Calculated properties

1. Al2O6PbZr in P4/mmm: GW (G0W0 from PBEsol) calculated smallest direct gap 4.038 eV
2. alpha-quartz GeO2: GGA-PBE calculated smallest direct gap 3.182 eV; vs measured: band gap 6.6 eV (hexagonal, quartz type)
3. CdO4S in Cmcm: HSE06@PBE calculated smallest direct gap 5.361 eV
4. ClILi6S2 in P4/mmm: WC calculated smallest direct gap 3.593 eV
5. GaSe, 2D sheet, isotropic in-plane strain of +4%: GGA-PBEsol calculated smallest direct gap 1.372 eV
6. AlB2N3 in Fmm2, at a pressure of 2 GPa: PBE0@PBE calculated smallest direct gap 5.531 eV
7. NaLi2H3 in P-3m1, +1% uniaxial strain along [11-20]: HSE calculated smallest direct gap 4.858 eV
8. sinoite (N2OSi2), (001) plane strained biaxially by -3%, remaining dimensions unchanged: HSE06@PBE calculated smallest direct gap 7.075 eV
9. Be2Zn2S3Se in P3m1: GW (G0W0 from PBE) calculated smallest direct gap 3.245 eV
10. GeSi4Sn in Imm2, under biaxial strain of +1% in the (001) plane: WC calculated smallest direct gap 0.225 eV
11. InN4Sc2Y in I-4m2, under biaxial strain of +2.25% in the (001) plane: GGA-PBEsol calculated smallest direct gap 0.621 eV
12. BaO6PbSn2 in Pmm2: GGA-PBEsol calculated smallest direct gap 1.714 eV
13. AlGaIn2O6 in P-6m2, under biaxial strain of +3.6% in the (0001) plane: LDA (VWN) calculated smallest direct gap 1.859 eV
14. Cu3In2O6Sc in C2/m: WC calculated smallest direct gap 1.113 eV
15. GeO8SiZr2 in Imm2: HSE03 calculated smallest direct gap 3.859 eV
16. ordered Ge0.25Si0.75O2 in C2, -1.6% [010] uniaxial strain: HSE06@PBE calculated smallest direct gap 6.843 eV